{"formula": "a-In-Zn-O (In:Zn = 1:5) containing an H_i defect", "case": "averaged across sites", "xc": "DD-PBE0", "remark": "a learned potential made the glass; not checked against measurements; leaves out levels buried in the valence band, so may be too shallow; some of its traps are shallow in r2SCAN, and may ionise in a larger cell", "filled Kohn-Sham defect level relative to the conduction band minimum (charge -1, as a hydroxyl beside two trapped electrons) [eV]": -1.22}
{"formula": "interstitial H in amorphous In-Zn oxide (In:Zn = 1:1)", "case": "mean over sites", "xc": "DD-PBE0", "remark": "a learned potential made the glass; not checked against measurements; leaves out levels buried in the valence band, so may be too shallow; some of its traps are shallow in r2SCAN, and may ionise in a larger cell", "filled Kohn-Sham defect level relative to the conduction band minimum (charge -1, as a hydroxyl beside two trapped electrons) [eV]": -1.17}
{"formula": "vacant O site in amorphous Ga–Zn oxide (Ga:Zn = 1:2)", "case": "averaged across sites", "xc": "DD-PBE0", "remark": "a learned potential made the glass; may be too deep; leaves out levels buried in the valence band, so may be too shallow", "filled KS defect level referenced to the conduction-band minimum, charge 0 [eV]": -2.93}
{"formula": "one H trapped in an O vacancy in amorphous In2O3", "case": "averaged across sites", "xc": "HSE06", "remark": "a learned potential made the glass; not checked against measurements; only 7 of 21 sites gave a value; leaves out levels buried in the valence band, so may be too shallow; some of its traps are shallow in r2SCAN, and may ionise in a larger cell", "filled KS defect level referenced to the conduction-band minimum, charge -1 [eV]": -0.35}
{"formula": "an O vacancy in amorphous In-Ga-Zn oxide (In:Ga:Zn = 4:2:3)", "case": "mean over 3 sites with 2 In + 2 Zn around the O site", "xc": "HSE06", "remark": "a learned potential made the glass; probably too shallow; leaves out levels buried in the valence band; some of its traps are shallow in r2SCAN, and may ionise in a larger cell", "filled KS defect level referenced to the conduction-band minimum, charge 0 [eV]": -1.03}
{"formula": "oxygen vacancy in amorphous In–Ga–Zn–O (In:Ga:Zn = 1:2:1)", "case": "averaged across sites", "xc": "r2SCAN", "remark": "a learned potential made the glass; probably too shallow; leaves out levels buried in the valence band, so may be too shallow", "filled KS defect level referenced to the conduction-band minimum, charge 0 [eV]": -1.08}
{"formula": "vacant O site in amorphous In–Zn oxide (In:Zn = 2:1)", "case": "O coordination 3 In + 1 Zn, mean of 7 sites", "xc": "HSE06", "remark": "a learned potential made the glass; probably too shallow; leaves out levels buried in the valence band; some of its traps are shallow in r2SCAN, and may ionise in a larger cell", "filled KS defect level referenced to the conduction-band minimum, charge 0 [eV]": -0.56}
{"formula": "oxygen vacancy in amorphous In–Ga–Zn–O (In:Ga:Zn = 1:1:2)", "case": "O coordination 1 Ga + 2 Zn, mean of 3 sites", "xc": "HSE06", "remark": "a learned potential made the glass; probably too shallow; leaves out levels buried in the valence band; some of its traps are shallow in r2SCAN, and may ionise in a larger cell", "filled KS defect level referenced to the conduction-band minimum, charge 0 [eV]": -1.59}
{"formula": "oxygen vacancy in amorphous In–Ga–Zn–O (In:Ga:Zn = 1:1:4)", "case": "averaged across sites", "xc": "HSE06 (relaxed in HSE06)", "remark": "a learned potential made the glass; probably too shallow; leaves out levels buried in the valence band, so may be too shallow; some of its traps are shallow in r2SCAN, and may ionise in a larger cell", "filled KS defect level referenced to the conduction-band minimum, charge 0 [eV]": -1.44}
{"formula": "an O vacancy holding one H in amorphous InGaZnO4 of low density (5.24 g/cm³)", "case": "mean over 5 sites with 1 In + 1 Ga + 1 Zn around the site", "xc": "HSE06", "remark": "a learned potential made the glass; not checked against measurements; leaves out levels buried in the valence band; some of its traps are shallow in r2SCAN, and may ionise in a larger cell", "filled KS defect level referenced to the conduction-band minimum, charge -1 [eV]": -0.85}
{"formula": "single hydrogen atom at an oxygen vacancy site in amorphous In-Ga-Zn oxide, cation ratio In:Ga:Zn = 3:2:1", "case": "averaged across sites", "xc": "HSE06", "remark": "a learned potential made the glass; not checked against measurements; leaves out levels buried in the valence band, so may be too shallow; some of its traps are shallow in r2SCAN, and may ionise in a larger cell", "filled KS defect level referenced to the conduction-band minimum, charge -1 [eV]": -0.75}
{"formula": "single hydrogen atom at an oxygen vacancy site in amorphous In-Ga-Zn oxide, cation ratio In:Ga:Zn = 4:1:1", "case": "averaged over 3 sites surrounded by 4 In", "xc": "HSE06", "remark": "a learned potential made the glass; not checked against measurements; leaves out levels buried in the valence band; some of its traps are shallow in r2SCAN, and may ionise in a larger cell", "filled KS defect level referenced to the conduction-band minimum, charge -1 [eV]": -0.52}
{"formula": "single hydrogen atom at an oxygen vacancy site in amorphous In-Ga-Zn oxide, cation ratio In:Ga:Zn = 10:1:1", "case": "averaged over 5 sites surrounded by 3 In", "xc": "HSE06", "remark": "a learned potential made the glass; not checked against measurements; leaves out levels buried in the valence band; some of its traps are shallow in r2SCAN, and may ionise in a larger cell", "filled KS defect level referenced to the conduction-band minimum, charge -1 [eV]": -0.42}
{"formula": "interstitial hydrogen in amorphous indium gallium zinc oxide (In:Ga:Zn = 5:1:3)", "case": "averaged across sites", "xc": "HSE06 (relaxed in HSE06)", "remark": "a learned potential made the glass; not checked against measurements; leaves out levels buried in the valence band, so may be too shallow; some of its traps are shallow in r2SCAN, and may ionise in a larger cell", "filled Kohn-Sham defect level relative to the conduction band minimum (charge -1, as a hydroxyl beside two trapped electrons) [eV]": -0.69}
{"formula": "an O vacancy in amorphous In-Ga-Zn oxide (In:Ga:Zn = 1:4:1)", "case": "mean over 3 sites with 2 Ga + 1 Zn around the O site", "xc": "HSE06", "remark": "a learned potential made the glass; probably too shallow; leaves out levels buried in the valence band; some of its traps are shallow in r2SCAN, and may ionise in a larger cell", "filled KS defect level referenced to the conduction-band minimum, charge 0 [eV]": -2.06}
{"formula": "interstitial H in amorphous Ga-Zn oxide (Ga:Zn = 1:5)", "case": "mean over sites", "xc": "HSE06 (relaxed in HSE06)", "remark": "a learned potential made the glass; not checked against measurements; leaves out levels buried in the valence band, so may be too shallow; some of its traps are shallow in r2SCAN, and may ionise in a larger cell", "filled Kohn-Sham defect level relative to the conduction band minimum (charge -1, as a hydroxyl beside two trapped electrons) [eV]": -1.06}